| Crystal | Symmetry | System | Theory | Remark | Result |
|---|---|---|---|---|---|
| aqueous cleavage of the Si-O bond of SiH-O at a corner of the cage Si4O6, whose other corners bear H (a cluster model of hydrogen silsesquioxane) by water | - | 3 further explicit waters, in pure water, associative path | r2SCAN-D4/SMD//B3LYP-D4 | this method missed its lab check; in ωB97M-V/SMD it lies below a neighboring minimum, so is no barrier from that side | free energy of the second transition state (2 hydrogen transfers) with respect to the isolated reactants at 25 °C 33.6 kJ mol⁻¹; ΔG(separated reactants → TS3, 25 °C) for Si–O cleavage coupled with 2 H transfers 36.3 kJ mol⁻¹ |
| RuAl(110) surface carrying 12.0 adsorbed bromine atoms per nm², with no adsorbates beforehand | - | reaction HBr(g) → Br(surface) + 1/2 H2(g), 1.00 nm² cell | RPBE//r2SCAN+rVV10 | r2SCAN+rVV10 missed its lab check; a rebuilt layer, which a real surface needn't reach; r2SCAN+rVV10's magnetism here may be an artefact | integral reaction energy at this coverage, averaged from zero coverage -0.64 eV |
| S substituting for Ti at the metastable form of the coincidence interface of C54 TiSi2(001) with N-terminated wurtzite AlN(000-1) | - | one solute atom per 0.79 nm², matched at 4:9 surface cells, rotated by 0.1°, AlN strained by 2.5% and 1.9%, with a the shortest axis and c the longest | GGA-PBEsol | not checked against measurements; an idealized interface, with no sites tried inside the AlN; the clean interface may be only metastable; the solute relaxes over 1 Å off that site | energy of the solute at its most stable segregation site minus that on a substitutional site in bulk TiSi2 -3.34 eV |
| anatase cell of 8 TiO2 units with 1 La and 1 Ta occupying Ti positions | - | lowest arrangement found, stress-free, space group P1, the ideal anatase cell's axes a ≤ b | DFT-LDA | not checked against measurements; includes local shifts around the defects | mean Ti polar displacement ⟨ua⟩ 0.029 Å; mean polar off-centring of titanium along the b axis 0.014 Å; c component of the average Ti polar displacement 0.083 Å |
| gaseous Ru(CO)4 | - | - | PBE0-D3(BJ) | - | distance from the central Ru to the ligand C atom 1.933 Å; IAO atomic charge at the Ru centre 0.17 e; Q_Bader of the central Ru 0.60 e |
| wurtzite-type AlN with strontium substituted on 4.17% and tin on 4.17% of the cation sites | - | stress-free, one quasi-random Al44Sr2Sn2N48 cell, uniform polarization reversal through the layered hexagonal structure | GGA-PBEsol | not checked against measurements | switching barrier Eb 231.2 meV per formula unit; end-point energy difference of the switching path (final minus initial) at fixed dopant arrangement 7.3 meV per formula unit; half the switched polarization along c 129.3 μC cm⁻² |
| NH2 adsorbed on Ir(211) | - | 1.09 nm² cell | rev-vdW-DF2 | - | work function for an areal density of 7.3 adsorbates per nm² 2.50 eV; average Bader charge per adsorbate at a coverage of 7.3 nm⁻² -0.30 e; work function for an areal density of 9.1 adsorbates per nm² 3.12 eV; average Bader charge per adsorbate at a coverage of 9.1 nm⁻² -0.29 e; work function for an areal density of 11.0 adsorbates per nm² 3.21 eV; average Bader charge per adsorbate at a coverage of 11.0 nm⁻² -0.29 e |
| alpha-quartz SiO2 | P3_221, No. 154 | point defect Ag_Si, charge 0, spin 1/2, about C2 symmetry, nucleus: Si with 4 O at 1.61 to 1.62 Å, 4.13 Å from the atom with the most spin, mean of 2 alike | PBEsol on HSE06 geometries | HSE06, which gave the structure, may spread the hole too far; the isotropic part lacks core polarization | A_iso(²⁹Si) -0.13 MHz; b(²⁹Si) (A∥ = a + 2b) -0.28 MHz |